When the reaction SiH2I2* → SiHI2* + H* on Co/Si-terminated CoSi(100) precovered with 0.6 iPr-dad per nm² (1.56 nm² cell, iPr-dad: 1,4-diisopropyl-1,4-diazabutadiene) is calculated with rev-vdW-DF2, the dTS(Si-H), breaking bond is 2.63 Å, the imaginary frequency of the transition state (magnitude, rigid slab) is 375 cm-1, the net Bader charge on the adsorbate in the activated complex is -0.36 e and the ZPE correction to the forward barrier is -0.06 eV.

We ran r2SCAN+rVV10 on the removal of one surface atom as YCl3(g) on hydroxylated (111) surface of bixbyite Y2O3 with 3.1 bridging OH groups per nm², following adsorption of 3.1 HCl per nm² (1.94 nm² supercell) (remark: not checked against measurements; a rebuilt layer, which a real surface needn't reach; an upper bound) and found that its removal energy at the easiest site found, with any ligands taken from the surface is 8.36 eV.

We ran rev-vdW-DF2 + harmonic transition-state theory on indiffusion of atomic fluorine at the aluminum/cobalt-terminated CoAl(110) surface (the most weakly bound atom of an adsorbed layer of 10.3 F atoms/nm² (7 per cell), with the others left on the surface, from its most stable site on the surface to that 2.15 to 4.3 Å deep) (remark: not checked against measurements; magnetic, but relaxed without spin; metastable, as a structure with another adatom moved lies lower; the saddle leads to a state with another adatom moved) and found that its log₁₀(k/s⁻¹) at 200 °C is -29.2, its log₁₀(k/s⁻¹) at 300 °C is -21.9 and its log₁₀(k/s⁻¹) at 400 °C is -16.8.

When a single yttrium adatom on the (111) surface of TiN with a full monolayer of oxygen where the next nitrogen layer would be is calculated with r2SCAN+rVV10 (remark: this method missed its lab check on metal adatoms; an idealized termination), the adatom adsorption energy E_ads (gas-phase atom as zero, negative if bound) is -6.310 eV.

We ran r2SCAN ΔSCF on r2SCAN+rVV10 geometries on an O atom (in C3H11AlNO3; bonded to 2 O) of the adsorbed product of the step O-AlH2(NMe3)* + O3 → O-AlH(NMe3)(OOOH)* (earlier: AlH3(NMe3) binds at O-H and loses H as H2) on SiO2(101) (α-cristobalite, single SiOH: 4.9 nm⁻²) (adsorbed at an areal density of 0.61/nm²) (remark: its lab check passed, but had no case like this; the product may have lower forms; less sure, as electrons probably drifted into a level that the hole pulls down) and found that its O 1s core-level binding energy (CLBE, from the surface's pre-adsorption vacuum level, aligned to one measured peak) is 541.65 eV, its ΔEB(O 1s) relative to the substrate line is 3.67 eV and its ΔBE_final(O 1s) vs. substrate peak is -0.10 eV.

We ran rev-vdW-DF2 on cyclohexa-1,3-diene on Rh(111) pre-covered with CH2CHCH2 at 3.0 per nm² (1.01 nm² cell, chd: 1,3-cyclohexadiene) (remark: this method missed its lab check on clean surfaces; the layer rearranges into a higher form than its reference, and a lower one may exist) and found that its energy of adsorption (negative = exothermic) is -1.28 eV and its ΔE_ads relative to the clean surface (positive = weaker adsorption) is 1.12 eV.

We ran PBEsol on HSE06 geometries on the point defect Ti_La in hexagonal lanthanum oxide [P-3m1] (charge +2, spin 1/2, about Cs symmetry, nucleus: La with 7 O at 2.31 to 2.69 Å, 2.67 Å from the atom with the most spin) and found that its Voronoi atomic spin population ρ is 0.010 electrons.

We ran r²SCAN on La interstitial in a-Al3O3N (q = +3, average of the lowest-energy sites of the cells) (remark: this method missed its lab check; a learned potential made the glass) and found that its NN distance around La is 2.29 Å.

When Sr/Nb co-substituted HfO2 (monoclinic, P21/c) with cation fractions of 6.25% and 12.5%, respectively (zero external stress, random alloy modelled by one Hf26Nb4Sr2O64 SQS) is calculated with GGA-PBEsol (remark: not checked against measurements), the energy relative to the polar orthorhombic Pca2_1 phase is -70.1 meV per formula unit.

We ran r2SCAN ΔSCF on r2SCAN+rVV10 geometries on a surface Ta atom (bonded to 5 N, and to 2 C of the adsorbate; 0.6 Å below the adsorbate-free surface's top heavy atom) beside intact adsorbed thiophene on clean, distorted cubic TaN(100) surface (adsorbed at an areal density of 0.65/nm²) (remark: its lab check passed, but had no case like this; the thin slab distorts; the surface is metastable, as it has a lower form; the slab is probably too thin, so it may be 0.4 eV off; its calibration, in a metal, may not carry over) and found that its EB(Ta 4f7/2) (EF = 0, calibrated to one experimental line) is 23.93 eV.

We ran r2SCAN+rVV10 on the band of the in-plane vibration of H bonded to three Mo (the lower in wavenumber of 2 such; 2 modes per cell) at the reacting site after the step H2 → H* + H* (H2 dissociates at a bond to H) on θ_O = 0.5 ML on Mo(110), threefold hollow sites, (2×1) (1.1 nm² surface cell) (remark: not checked against measurements; the product may have lower forms) and found that its out-of-plane IR intensity per cell is 0.5 km/mol.

We ran LAK on r2SCAN geometries on an H atom (neighbours Ga at 1.64 Å (which has 3 O), Zn at 2.00 Å (3 O); nearest O at 2.72 and 2.80 Å) at an O vacancy holding one H (charge -1; as H on metal; the missing O was bonded to 1 Ga and 2 Zn; nearest metals Ga at 1.8 Å, Zn at 1.9 Å, Zn at 2.5 Å, Ga at 2.9 Å and Zn at 3.4 Å) in amorphous In-Ga-Zn oxide (In:Ga:Zn = 1:3:6) (remark: such values missed their lab check, which had only other elements; a learned potential made the glass; it may ionize in a larger cell; metals trap two of the electrons, and in HSE06 such forms are almost never as stable as charge +1) and found that its ²H quadrupole coupling constant C_Q is 0.070 MHz and its ηQ is 0.10.